Calculated properties

ScCoSi (Pnma) was studied in r²SCAN, where its field gradient Vzz (Sc) equals -2.29 ×10²¹ V/m², its field gradient's asymmetry (Sc) equals 0.59, its quadrupole coupling size (Sc) equals 12.2 MHz, its highest NQR line (Sc) equals 2.51 MHz, its field gradient Vzz (Co) equals -5.22 ×10²¹ V/m² and its field gradient's asymmetry (Co) equals 0.75.

MgNi2Al (P4/mmm) was studied in r²SCAN, where its bulk modulus equals 125 GPa.

PdIr2RhLa6 (R3) was studied in r²SCAN, where its colour CIELAB (L*) equals 72, its colour CIELAB (a*) equals -1, its colour CIELAB (b*) equals -1 and its colour CIELAB (C*) equals 1.

Cm2TeI2 (R-3m) was studied in HSE, where its calculated band gap equals 0.00 eV.

Al3Ni5 (Cmmm) was studied in r²SCAN, where its mean Bader basin volume (Ni) equals 14.9 Å³ and its mean Bader basin volume (Al) equals 5.4 Å³.

WAl5 (P6322) was studied in r²SCAN (remark: metallic, and in good metals electrons carry most of the heat), where its electronic thermal conductivity by Wiedemann Franz at 300 K equals 68 W/(m K), its bulk over shear modulus equals 1.26, its longitudinal sound speed equals 7.03 km/s, its transverse sound speed equals 4.36 km/s, its mean sound speed equals 4.81 km/s, its Debye temperature equals 579 K and its minimum lattice thermal conductivity equals 1.4 W/(m K).

Within r²SCAN, SrCaPdSi3 (Fmmm) is found to have a mean Bader basin volume (Sr) of 18.5 Å³, a mean Bader basin volume (Ca) of 14.5 Å³, a mean Bader basin volume (Pd) of 26.3 Å³ and a mean Bader basin volume (Si) of 24.2 Å³.

Cu3Al (Immm) was studied in r²SCAN, where its energy of formation equals -0.20 eV per atom. In experiments on Cu3Al (phase not stated), the formation enthalpy is -16.8 kcal/mol (298 K).

SnZnP2O7 (P-1) was studied in r²SCAN, where its calculated band gap equals 3.45 eV.

Within r2SCAN+U+rVV10 shifted to the HSE06 gap, FeSb2F12 (P-1) is found to have an onset of direct absorption at 1 per μm of 4.06 eV, a calculated onset above band gap of 1.15 eV, an onset of direct absorption at 10 per μm of 6.22 eV, a direct absorption at 589 nm of 0.00 per μm and an efficiency of an ideal solar cell 0.5 μm thick by direct absorption of 0.4 %.

Ga4Pt3RhLa2 (P-4m2) was studied in r²SCAN, where its width of hyperbolic range equals 0.00 eV and its mean interband ε2 from 800 to 2500 nm equals 41.

Within r2SCAN+U+rVV10 shifted to the HSE06 gap, FeCaCs2I6 (C2/m) is found to have a refractive index at long wavelengths of 1.94, an electronic permittivity of 3.76, a refractive index at 589 nm of 2.00, a birefringence at long wavelengths of 0.015, a birefringence at 589 nm of 0.020 and a Abbe number of 20.